DFT results

formula & space group & case & theory & remark & result \\
\hline
triclinic Ge4Se3S & P-1 & beryllium at the germanium position, ordered alloy, Wyckoff site 2i with 1 S and 2 Se neighbors at an average distance of 2.53 Å, chemical potentials of the pure elements & r2SCAN+rVV10 with HSE06 band edges & a lower state may be missing; not checked against measurements & ΔH_f (E_F = E_VBM + E_g/2) -0.67 eV; lowest-formation-energy charge state at midgap 0.00 e \\
In3AlAs4 & P-43m & Cd on In's site, an ordered alloy, with the pure elements as reservoirs & rev-vdW-DF2 with HSE06 band edges & not checked against measurements & ΔH_f (E_F = E_VBM + E_g/2) 0.67 eV; lowest-formation-energy charge state at midgap -1 e \\
luzonite Ga3AlAs4 & - & potassium in an interstitial position, chemically ordered alloy, elemental reservoirs (Δμ_i = 0 for all species) & r2SCAN with HSE06 band edges & a lower state may be missing; not checked against measurements & ΔH_f (E_F = E_VBM + E_g/2) 2.54 eV; lowest-formation-energy charge state at midgap 1 e \\
rock-salt PbS & - & argon in an interstitial position, atoms exchanged with reservoirs of the pure elements & rev-vdW-DF2 with HSE06 band edges & a lower state may be missing; not checked against measurements & ΔH_f (E_F = E_VBM + E_g/2) 3.31 eV; lowest-formation-energy charge state at midgap 0.00 e \\
cubic Ga3AlP4 & P-43m & lanthanum at the gallium position, chemically ordered alloy, elemental reservoirs (Δμ_i = 0 for all species) & r2SCAN with HSE06 band edges & not converged with the cell's size; not checked against measurements & ΔH_f (E_F = E_VBM + E_g/2) 0.36 eV; lowest-formation-energy charge state at midgap 0.00 e \\
ferroelectric LiNbO3 & R3c & rhodium at the niobium position, atoms exchanged with reservoirs of the pure elements & r2SCAN with HSE06 band edges & not checked against measurements & ΔH_f (E_F = E_VBM + E_g/2) 8.62 eV; lowest-formation-energy charge state at midgap -1 e \\
tetragonal GaAlSb2 & P-4m2 & rhenium at the gallium position, chemically ordered alloy, elemental reservoirs (Δμ_i = 0 for all species) & rev-vdW-DF2 with HSE06 band edges & not checked against measurements & ΔH_f (E_F = E_VBM + E_g/2) 3.65 eV; lowest-formation-energy charge state at midgap 0.00 e \\
zinc-blende CdS & - & beryllium at the cadmium position, atoms exchanged with reservoirs of the pure elements & rev-vdW-DF2 with HSE06 band edges & not checked against measurements & ΔH_f (E_F = E_VBM + E_g/2) -0.51 eV; lowest-formation-energy charge state at midgap 0.00 e \\
ferroelectric SrBi2Ta2O9 & - & ruthenium at the bismuth position, atoms exchanged with reservoirs of the pure elements & r2SCAN with HSE06 band edges & not checked against measurements & ΔH_f (E_F = E_VBM + E_g/2) 2.21 eV; lowest-formation-energy charge state at midgap 2 e \\
monoclinic As2Se3 & P21/c & silver at the arsenic position, Wyckoff 4e, CN = 3 (Se), ⟨d⟩ = 2.42 Å, μ = μ(pure element) for each species & r2SCAN+rVV10 with HSE06 band edges & not checked against measurements & ΔH_f (E_F = E_VBM + E_g/2) 1.26 eV; lowest-formation-energy charge state at midgap 0.00 e \\
AlAs & - & rhenium at the aluminum position, atoms exchanged with reservoirs of the pure elements & r2SCAN with HSE06 band edges & not checked against measurements & ΔH_f (E_F = E_VBM + E_g/2) 3.98 eV; lowest-formation-energy charge state at midgap 0.00 e \\
C-type Sc2O3 & - & calcium at the scandium position, 8a site, 6-fold coordinated by O, average neighbour distance 2.12 Å, with elemental reservoirs & HSE & a hybrid suits this metal reservoir poorly; not checked against measurements & ΔH_f (E_F = E_VBM + E_g/2) 2.85 eV; lowest-formation-energy charge state at midgap -1 e; formation energy (charge +2, Fermi level at VBM) 3.59 eV; formation energy (charge +1, Fermi level at VBM) 3.87 eV; formation energy (charge -1, Fermi level at VBM) 5.70 eV \\
cubic MgZn3Se4 & P-43m & palladium at the magnesium position, chemically ordered alloy, elemental reservoirs (Δμ_i = 0 for all species) & HSE & a hybrid suits this metal reservoir poorly; not checked against measurements & ΔH_f (E_F = E_VBM + E_g/2) 3.33 eV; lowest-formation-energy charge state at midgap 0.00 e; formation energy (charge +1, Fermi level at VBM) 2.78 eV; formation energy (charge 0, Fermi level at VBM) 3.33 eV; formation energy (charge -1, Fermi level at VBM) 4.76 eV \\
cubic ZnS & - & manganese in an interstitial position, atoms exchanged with reservoirs of the pure elements & HSE & a lower state may be missing; a hybrid suits this metal reservoir poorly; not checked against measurements & ΔH_f (E_F = E_VBM + E_g/2) 0.99 eV; lowest-formation-energy charge state at midgap 2 e; formation energy (charge +2, Fermi level at VBM) -2.39 eV; formation energy (charge +1, Fermi level at VBM) -0.07 eV \\
BiSbTe3 & P2/m & Cu on Bi's site, an ordered alloy, with the pure elements as reservoirs & HSE & an unsure finite-size correction; not checked against measurements & ΔH_f (E_F = E_VBM + E_g/2) 0.28 eV; lowest-formation-energy charge state at midgap -2 e; formation energy (charge -2, Fermi level at VBM) 0.92 eV \\
orthorhombic Si2CN4 & Aea2 & manganese in an interstitial position, atoms exchanged with reservoirs of the pure elements & HSE & a lower state may be missing; a hybrid suits this metal reservoir poorly; not checked against measurements & ΔH_f (E_F = E_VBM + E_g/2) 1.46 eV; lowest-formation-energy charge state at midgap 1 e; formation energy (charge +2, Fermi level at VBM) -4.07 eV; formation energy (charge +1, Fermi level at VBM) -1.43 eV; formation energy (charge 0, Fermi level at VBM) 2.01 eV; formation energy (charge -1, Fermi level at VBM) 5.76 eV \\
MgAl2O4 spinel & - & gadolinium at the magnesium position, atoms exchanged with reservoirs of the pure elements & HSE & a lower state may be missing; the guest's 4f shell is frozen; not checked against measurements & ΔH_f (E_F = E_VBM + E_g/2) -0.03 eV; lowest-formation-energy charge state at midgap 1 e; formation energy (charge +1, Fermi level at VBM) -3.62 eV \\
YAl3N4 & Cm & Sc on Al's site, an ordered alloy, on the 2a site with 4 N neighbours at a mean 1.95 Å, with the pure elements as reservoirs & HSE & a hybrid suits this metal reservoir poorly; not checked against measurements & ΔH_f (E_F = E_VBM + E_g/2) -1.05 eV; lowest-formation-energy charge state at midgap 0.00 e; formation energy (charge 0, Fermi level at VBM) -1.05 eV \\
zinc-blende BAs & - & potassium at the boron position, atoms exchanged with reservoirs of the pure elements & rev-vdW-DF2 with HSE06 band edges & not converged with the cell's size; not checked against measurements & ΔH_f (E_F = E_VBM + E_g/2) 6.81 eV; lowest-formation-energy charge state at midgap 0.00 e \\
CaF2 & Fm-3m & Pb on Ca's site, with the pure elements as reservoirs & r2SCAN with HSE06 band edges & not checked against measurements & ΔH_f (E_F = E_VBM + E_g/2) 5.35 eV; lowest-formation-energy charge state at midgap 0.00 e \\
MgZnSe2 & P-4m2 & Si on Mg's site, an ordered alloy, with the pure elements as reservoirs & rev-vdW-DF2 with HSE06 band edges & not checked against measurements & ΔH_f (E_F = E_VBM + E_g/2) 2.84 eV; lowest-formation-energy charge state at midgap 2 e \\
1T-HfS2 & - & cobalt at the hafnium position, atoms exchanged with reservoirs of the pure elements & rev-vdW-DF2 with HSE06 band edges & not checked against measurements & ΔH_f (E_F = E_VBM + E_g/2) 4.78 eV; lowest-formation-energy charge state at midgap -1 e \\
rhombohedral Pb2ZrTiO6 & R3m & ruthenium at the zirconium position, atoms exchanged with reservoirs of the pure elements & rev-vdW-DF2 with HSE06 band edges & not checked against measurements & ΔH_f (E_F = E_VBM + E_g/2) 7.86 eV; lowest-formation-energy charge state at midgap 0.00 e \\
monoclinic GaAl7N8 & Cm & cerium at the gallium position, chemically ordered alloy, elemental reservoirs (Δμ_i = 0 for all species) & rev-vdW-DF2 with HSE06 band edges & not checked against measurements & ΔH_f (E_F = E_VBM + E_g/2) 1.18 eV; lowest-formation-energy charge state at midgap 1 e \\
Bi3SbTe6 & R-3m & interstitial H, an ordered alloy, with the pure elements as reservoirs & r2SCAN+rVV10 with HSE06 band edges & a lower state may be missing; not checked against measurements & ΔH_f (E_F = E_VBM + E_g/2) 0.82 eV; lowest-formation-energy charge state at midgap 1 e \\
cubic Mg3CdTe4 & P-43m & zirconium at the cadmium position, chemically ordered alloy, elemental reservoirs (Δμ_i = 0 for all species) & r2SCAN+rVV10 with HSE06 band edges & not checked against measurements & ΔH_f (E_F = E_VBM + E_g/2) 0.51 eV; lowest-formation-energy charge state at midgap 1 e \\
MgZnO2 & Pmc21 & Ta on Mg's site, an ordered alloy, with the pure elements as reservoirs & r2SCAN with HSE06 band edges & an unsure finite-size correction; not checked against measurements & ΔH_f (E_F = E_VBM + E_g/2) -0.61 eV; lowest-formation-energy charge state at midgap 3 e \\
ScAl7N8 & Cm & vanadium (V, which isn't a vacancy) on Al's site, an ordered alloy, on the 2a site with 4 N neighbours at a mean 1.91 Å, with the pure elements as reservoirs & rev-vdW-DF2 with HSE06 band edges & not checked against measurements & ΔH_f (E_F = E_VBM + E_g/2) 1.98 eV; lowest-formation-energy charge state at midgap 1 e \\
CdTe & - & chlorine in an interstitial position, atoms exchanged with reservoirs of the pure elements & r2SCAN+rVV10 with HSE06 band edges & a lower state may be missing; not checked against measurements & ΔH_f (E_F = E_VBM + E_g/2) -0.04 eV; lowest-formation-energy charge state at midgap -1 e \\
rhombohedral Sb2Te3 & R-3m & silver in an interstitial position, atoms exchanged with reservoirs of the pure elements & HSE & an unsure finite-size correction; a lower state may be missing; not checked against measurements & ΔH_f (E_F = E_VBM + E_g/2) 0.47 eV; lowest-formation-energy charge state at midgap 1 e; formation energy (charge +1, Fermi level at VBM) 0.23 eV \\
wurtzite BeO & P63mc & Sc on Be's site, with the pure elements as reservoirs & r2SCAN with HSE06 band edges & not converged with the cell's size; not checked against measurements & ΔH_f (E_F = E_VBM + E_g/2) 2.02 eV; lowest-formation-energy charge state at midgap 1 e \\
cubic Ga7AlAs8 & F-43m & bismuth at the arsenic position, site 16e of an ordered alloy, 4 Ga neighbours, ⟨d⟩ = 2.46 Å, all Δμ = 0 (elemental references) & rev-vdW-DF2 with HSE06 band edges & not checked against measurements & ΔH_f (E_F = E_VBM + E_g/2) 1.35 eV; lowest-formation-energy charge state at midgap 0.00 e \\